Computed values

r²SCAN predicts that orthorhombic PaTaN3 [Pnma, No. 62] has a volumetric mass density of 12.06 g/cm^3, a formation energy with respect to competing phases of 18 meV atom⁻¹, a cohesive energy E_c of 7.36 eV/atom and a DOS at E_F of 0.49 per eV per atom. r²SCAN+rVV10 gives Sn3(P2S6)S [R3] a volumetric mass density of 3.49 g/cm^3, a formation energy with respect to competing phases of 144 meV atom⁻¹ and a cohesive energy E_c of 3.55 eV/atom. r²SCAN+rVV10 predicts that cubic LaAuO [P213, No. 198] has a volumetric mass density of 8.92 g/cm^3 and a cohesive energy E_c of 5.78 eV/atom. GGA-PBE gives rhombohedral NaCrTe2 [R-3m, No. 166] a volumetric mass density of 5.15 g/cm^3, a formation energy with respect to competing phases of -9 meV atom⁻¹ and a cohesive energy E_c of 3.01 eV/atom.